First-principles data

According to DFT-LDA, h-boron nitride [P6<sub>3</sub>/mmc, hexagonal] ([1-100] axis strained by +2%, remaining dimensions unchanged) has a total energy per atom referenced to zero strain of 9.418 meV atom⁻¹ and a σ<sub>uniaxial</sub> (tensile > 0) of 17.57 GPa.
According to Tersoff (force field), GeSi<sub>5</sub> [P3m1, trigonal] (+1% isotropic strain within the (0001) plane) has a total energy per atom referenced to zero strain of 2.647 meV atom⁻¹ and a half-trace of the in-plane stress tensor (compression negative) of 2.044 GPa.